First-principles data

Task: estimate the r2SCAN result for Cu5Zn4Si [I4/mmm].
Answer: elastic shear modulus 33 GPa and Young's modulus E 91 GPa

Task: estimate the r2SCAN+rVV10 result for the cubic SrTaO3(211) surface.
Answer: surface energy σ 1.5 J/m²

Q: What does r2SCAN give for GdHf16V(CN2)9N18 [P3m1, #156]?
A: The elastic shear modulus is 33 GPa and the Young's modulus E is 92 GPa.

Task: estimate the r2SCAN result for the (010) surface of Al3BC [Pnma].
Answer: surface energy σ 2.0 J/m²

Q: What does HSE06 give for Ag2ScAlSi4O12 [C2, #5]?
A: The average volume per atom is 11 Å³/atom.

Task: estimate the r2SCAN result for the Li4NiHfO6(131) surface [C2, #5] (NM calculation) (remark: may be polar).
Answer: surface energy σ 1.1 J/m²

Q: What does PBEsol give for RuB [P-6m2]?
A: The elastic shear modulus is 195 GPa and the Young's modulus E is 489 GPa.

Task: estimate the r2SCAN result for the cubic pyrochlore AgSbO3(110) surface.
Answer: surface energy σ 1.4 J/m²

Task: estimate the r2SCAN+rVV10 result for Cu2HgSiTe4 [Pnma, #62].
Answer: elastic shear modulus 21 GPa and Young's modulus E 54 GPa

Task: estimate the r2SCAN result for Fe3Pt [P4/mmm, #123].
Answer: highest magnetic moment on any atom 3.15 μB, magnetic polarization J 2.10 T, spin polarization ratio at the Fermi energy (absolute value) 67 % and energy of the lowest non-ferromagnetic order relative to the ferromagnetic state 7 meV per magnetic atom
When Fe3Pt (Cu3Au (L1_2) type, ordered, Pm-3m) is measured, the saturation moment per atom is 2.2 μB (extrapolated to 0 K, magnetization). When Fe3Pt (Cu3Au type, Pm-3m) is measured, the ordered moment is 2.7 μB (for Fe, 4.2 K, atomically ordered).

Task: estimate the r2SCAN result for ZrPt3 [P6_3/mmc, #194].
Answer: formation energy -1.1 eV atom⁻¹

Task: estimate the r2SCAN+rVV10 result for the Cd2RuCl6(110) surface [Pnnm, #58].
Answer: surface energy σ 0.4 J/m²

Task: estimate the the study of a defect in HSE06 (with r2SCAN's lattice and size correction) result for the point defect F_O in ScAlO3 [R-3, #148].
Answer: fluorine donor binding energy below the conduction band edge with the HSE06 hybrid functional 0.65 eV and depth of the deepest CTL from the closest band edge (HSE06 hybrid functional) 0.65 eV

Q: What does r2SCAN+rVV10 give for the TlRhS2(0001) surface [R-3m, #166]?
A: The ionization potential is 3.4 eV.

Task: estimate the r2SCAN result for the BaCa2O3(01-11) surface [P-3m1, #164].
Answer: surface energy σ 0.6 J/m²

Q: What does r2SCAN give for FeCoB [Ima2, #46]?
A: The net spin moment is 1.2 μ_B/atom.

Task: estimate the r2SCAN result for Ir3AuSn4 [P2_1/c, #14].
Answer: calculated band-gap energy 0.0 eV

Q: What does r2SCAN give for the LuCuThS4(111) surface [P4_122, #91] (remark: perhaps lowered by a distortion)?
A: The surface energy σ is 0.7 J/m².

Q: What does r2SCAN+U give for monoclinic CuO?
A: The density is 6.22 g/cm^3 and the energy above the lowest-energy combination of other phases is 9 meV atom⁻¹.
Measurements on it find a density of 6.509 g/cm³ (tenorite, 299 K, X-ray density).

Task: estimate the r2SCAN+rVV10 result for CdBeSe2 [Pna2_1, #33].
Answer: average volume per atom 22 Å³/atom

Q: What does HSE06 give for SrAg2GeSe4 [I222]?
A: The calculated minimum direct band gap is 0.76 eV.

Q: What does r2SCAN give for Ra7Ba25O32 [Pm-3m, #221]?
A: The formation energy is -2.7 eV atom⁻¹.

Task: estimate the HSE06 with spin-orbit coupling result for In3SbSe6 [C2/m].
Answer: calculated band-gap energy 0.4 eV

Q: What does r2SCAN give for CsTa2WS6 [P6_3/mcm, #193]?
A: The net spin moment is 0.0 μ_B/atom.

Task: estimate the r2SCAN result for the (0001) surface of Sc3WRe5 [R-3m].
Answer: work function φ 2.9 eV

Q: What does r2SCAN (on a learned potential's structures, which DFT didn't relax again where its forces were small, with any size correction from that potential's own relaxations) give for Sr2InAlO5 [Ima2, #46] (ion: Cu, by: interstitial, directions: 1) (remark: here with no correction for the supercell's size)?
A: The interstitial Cu migration barrier along the lowest-energy path is 1.15 eV.

Task: estimate the r2SCAN+rVV10 result for Ga2AsP [Pmc21].
Answer: net spin moment 0.0 μ_B/atom

Task: estimate the the study of adsorption in HSE06 (starting from r2SCAN's structures) result for the HfAu8(0001) surface [P-31m, #162].
Answer: adsorption energy E_ads of COOH calculated with the HSE06 hybrid functional 0.10 eV, adsorption energy E_ads of HCOO calculated with the HSE06 hybrid functional -0.01 eV and HSE06-calculated ΔΔE_ads(COOH − HCOO) 0.11 eV

Task: estimate the an estimate of Ce³⁺'s light (r2SCAN+U ΔSCF and a learned potential's force constants, scaled to measurement) result for Y2Si3O3N4 [P2_1, #4].
Answer: estimated E_em (Ce³⁺, 5d→4f) 2.79 eV

Task: estimate the r2SCAN result for the (11-20) surface of YCo4B [P6/mmm].
Answer: surface energy σ 2.2 J/m²

Q: What does r2SCANh give for KPb7Ti15TcO40 [Cm, #8]?
A: The density is 5.55 g/cm^3.

Task: estimate the r2SCAN result for Ga16As15N [I-43m].
Answer: formation energy -0.4 eV atom⁻¹